{"compound": "4H-silicon carbide", "space_group": "No. 186", "system": "-1% (10-10) biaxial strain", "method": "DFT (PBE)", "electron effective mass m* [m_0]": 0.35, "experimental value": "unstrained SiC (4H, P63mc): electron mass = 0.36 m_e (300 K)"}